r2SCAN predicts that the (210) surface of Mg6GeN2Se (Fm-3m) (remark: may be polar) has a specific surface energy of 1.3 J m-2.

r2SCAN gives the (101) facet of BeZnSi2N4 (I-4) (remark: may be polar) a specific surface energy of 3.0 J m-2.

r2SCAN gives the (001) facet of orthorhombic platinum monogermanide a specific surface energy of 1.1 J m-2.

r2SCAN predicts that the (101) facet of weberite-type TaLa3O7 (Cmcm) (remark: may be polar) has a specific surface energy of 1.1 J m-2.

r²SCAN+rVV10 gives the (10-11) facet of PdBa4As2 (R-3m) a specific surface energy of 0.6 J m-2.

r2SCAN predicts that the (01-13) facet of AlMg2Ca2ON3 (P3m1) has a specific surface energy of 1.1 J m-2.

r2SCAN gives the (21-31) facet of CuNi4Co3Si16 (R-3m) (spin-paired calculation) a specific surface energy of 1.5 J m-2.

r2SCAN gives the (011) facet of Al2GaScO6 (Pna21) a specific surface energy of 1.3 J m-2.

r²SCAN+rVV10 predicts that the (11-21) surface of CsAgSe (P63/mmc) has a specific surface energy of 0.4 J m-2.

r2SCAN gives the (110) facet of GaNi8Co4Fe3 (I4/mmm) a specific surface energy of 2.4 J m-2.

r2SCAN predicts that the (11-23) facet of Tc3H (R-3c) has a specific surface energy of 2.5 J m-2.

r²SCAN+rVV10 predicts that the (10-13) facet of ordered W0.25Mo0.75As2Te2 (P3m1) (remark: may be polar) has a specific surface energy of 0.6 J m-2.

r2SCAN gives the (114) facet of PdAg2O3 (Imma) a specific surface energy of 0.6 J m-2.

r²SCAN+rVV10 predicts that the (21-30) facet of selenium(IV) oxide (P63/m) (remark: may be polar) has a specific surface energy of 0.4 J m-2.

r2SCAN predicts that the (21-30) surface of hexagonal WC (P-6m2) has a specific surface energy of 4.1 J m-2. Experimentally, WC (P-6m2) has a mean surface energy of 2.8 J/m².

r2SCAN predicts that the (001) facet of TiZn2GeN4 (I-4) (remark: may be polar) has a specific surface energy of 2.2 J m-2.

r2SCAN gives the (110) facet of ZnTl2SiSe4 (I-42m) (remark: may be polar) a specific surface energy of 0.5 J m-2.

r2SCAN gives the (11-26) facet of Ti3N (R-3c) a specific surface energy of 2.4 J m-2.

r2SCAN predicts that the (331) surface of PdScTe (F-43m) has a specific surface energy of 0.4 J m-2.

r2SCAN predicts that the (102) facet of SnBeP2 (I-42d) has a specific surface energy of 1.0 J m-2.

r2SCAN predicts that the (111) facet of TiPt2O6 (P42/mnm) (remark: may be polar) has a specific surface energy of 1.8 J m-2.

r²SCAN+rVV10 gives the (130) facet of ordered GaSb0.5As0.5 (Pmn21) a specific surface energy of 0.6 J m-2.

r2SCAN predicts that the (210) surface of Ca3YO4 (Pm-3m) has a specific surface energy of 1.1 J m-2.

r2SCAN gives the (310) facet of InRu4Sc3 (Im-3m) a specific surface energy of 2.0 J m-2.